HSE06 at r²SCAN's lattice gives the potassium–carbon complex (K_i–C_O) in low quartz (SiO2) (charge 0, C1 symmetry, local vibrational mode: the 2nd highest of 2, in a phonon gap) (remark: its lab check passed, but had no case like this; may lie within the host's longitudinal optical band) a wave number within the harmonic approximation of 919 cm-1.
r²SCAN+rVV10 gives the band of the rock of GeH3 bonded to Ge (2 modes per cell) at the reacting site after the step GeH4(g) + Cl* → GeH3* + HCl(g) (at a surface Ge atom next to Si) on Si(001)(2×1)-Cl (2.4 nm² supercell) (remark: the product may have lower forms) an intensity-weighted harmonic frequency ΣI_iω_i/ΣI_i of 475 cm-1 and a harmonic frequency with H replaced by D of 345 cm-1.
rev-vdW-DF2 gives the band of the Si-N stretch of NH2 bonded to Si (mixed with the motion of the slab's own bonds; 2 modes per cell) at the reacting site before the step N-H* + HfCp(NMe2)3 → N-Hf(C5H5)(NMe2)2* + HNMe2 on β-Si3N4(0001) with 6.0 NH2/nm² and 6.0 NH/nm² (1.5 nm² supercell) (remark: such values missed their lab check in r2SCAN+rVV10) an intensity-weighted harmonic frequency ΣI_iω_i/ΣI_i of 810 cm-1.
PBEsol at r²SCAN's lattice gives C on O's site next to C on O's site in monoclinic HfO2 (P21/c) (charge +2, at a 3-fold site of O, C1 symmetry, local vibrational mode: the only one, mainly a stretch of C-C) (remark: its lab check passed, but had no case like this) a wave number within the harmonic approximation of 1857 cm-1.